DFT results

GGA-PBEsol run on TiRuRhZn in P4mm, neutral Ti vacancy, 32-atom cell, from the pure elements finished: formation energy = 4.91 eV
DFT-LDA run on YSc3C2S2 in P3m1, C_{S}[0] center (next to 3 Sc and 3 Y), 32-atom cell, from the pure elements (remark: doubtful: it includes the strain energy of another functional's geometry) finished: formation energy = 7.02 eV
PET-OMAD-S (machine-learned potential) run on Hf3S3Se2Te, S_{Se}[0] center (site 1 of 2) in a sheet, 27-atom cell, from the pure elements finished: formation energy = -0.45 eV
DFT-LDA run on ScFeSi in P4/nmm, Sc_{i}[0] center, 24-atom cell, from the pure elements (remark: doubtful: it includes the strain energy of another functional's geometry) finished: formation energy = 1.57 eV
PBEsol+D3(BJ) run on InAl4As2Sb3 in Cm, Sb_{As}[0] center (site 2 of 2), 30-atom cell, from the pure elements (remark: doubtful: it includes the strain energy of another functional's geometry) finished: formation energy = 0.51 eV
MACE-MPA-0 (machine-learned potential) run on In6GaNAs6 in Cm, In_{As}[0] center (site 3 of 6), 42-atom cell, from the pure elements finished: formation energy = 1.57 eV
GGA-PBEsol run on La8Ge3Se5 in R-3m, V_{Ge}[0] center, 32-atom cell, from the pure elements finished: formation energy = 2.43 eV
MACE-MPA-0 (machine-learned potential) run on HgZn5S4Se2 in P1, V_{S}[0] center (site 4 of 4), 24-atom cell, from the pure elements finished: formation energy = 1.97 eV
r2SCAN+SOC run on Pd2AgZn in Fm-3m, neutral Zn vacancy, 32-atom cell, from the pure elements finished: formation energy = 2.35 eV
MACE-MPA-0 (machine-learned potential) run on Ti2RuRh in Fm-3m, V_{Ru}[0] center, 32-atom cell, from the pure elements finished: formation energy = 2.00 eV
GGA-PBEsol run on NbCrPt6 in P4/mmm, H_{i}[0] center, 32-atom cell, from the pure elements finished: formation energy = 0.34 eV
HSE run on MnHfAs2O8 in I-4m2, Mn_{As}[0] center (site 2 of 2), 36-atom cell, from the pure elements (remark: not the ground state; doubtful: it includes the strain energy of another functional's geometry) finished: formation energy = 1.09 eV